Calculated properties

At the PBEsol level, IrB₃ [P6̄m2] shows a N(E) within ~0.4 eV of E_F of 0.433 states/eV per atom. According to HLE17, iridium incorporated on the cobalt sublattice (Ir_{Co}) (site 2 of 2) in Pd₅Co₃ [P4/mmm] (16.7% Ir) has a N(E) within ~0.4 eV of E_F of 0.753 states/eV per atom, a spin polarisation near the Fermi level of -58.83 %, a total magnetization of the cell of 14.09 Bohr magnetons and a max. atomic spin moment m_s of 2.111 Bohr magnetons. At the r2SCAN level, zirconium incorporated on the tantalum sublattice (Zr_{Ta}) (site 2 of 2) in GaTa₄GeC₂ [P6̄m2] (1 in 16) shows a N(E) within ~0.4 eV of E_F of 0.389 states/eV per atom. At the r2SCAN level, boron incorporated on the iron sublattice (B_{Fe}) (site 1 of 2) in iron(II,III) oxide (Fe₃O₄) [Amm2] (1 in 18) (remark: doubtful: the cells may differ in a second way, such as a distortion that only some of them made, so their differences needn't come from the stated change) shows a N(E) within ~0.4 eV of E_F of 0.289 states/eV per atom.